Simulation summary

MgBePN3 (Cm, no. 8) by DFT-PBEsol => harmonic average of the effective mass of holes over crystal directions 1.224 m₀, G_H 93.77 GPa, Hill Young's modulus E_H 238.8 GPa, frequency of the highest optical mode at Γ in the computed cell 1074 1/cm, enthalpy of mixing ΔH_mix from the Cmc21 end members Mg2PN3 and Be2PN3 117.9 meV atom⁻¹, Poisson's ratio (Voigt–Reuss–Hill average) 0.273
ordered Mg0.75Zn0.25Se (I-42m, no. 121) by DFT-r2SCAN => harmonic average of the effective mass of holes over crystal directions 0.495 m₀
Ga2Te2BrI (Cm) by DFT-r2SCAN => harmonic average of the effective mass of holes over crystal directions 0.458 m₀
Ba2Cu2HfS5 (C2/m, no. 12) by DFT-r2SCAN => harmonic average of the effective mass of holes over crystal directions 0.627 m₀
CaHgI2 (R-3m, no. 166) by rev-vdW-DF2 => harmonic average of the effective mass of holes over crystal directions 0.604 m₀, G_H 5.90 GPa, Hill Young's modulus E_H 14.65 GPa, elastic stiffness coefficient c11 23.83 GPa, elastic stiffness coefficient c12 5.62 GPa
Na4RaP2 (R-3m, no. 166) by r²SCAN+D3(BJ)+SOC => harmonic average of the effective mass of holes over crystal directions 0.462 m₀
K2Li2SnTe4 (Fmm2, no. 42) by DFT-r2SCAN => harmonic average of the effective mass of holes over crystal directions 0.705 m₀
RbNa2As (Fm-3m) by DFT-r2SCAN => harmonic average of the effective mass of holes over crystal directions 0.305 m₀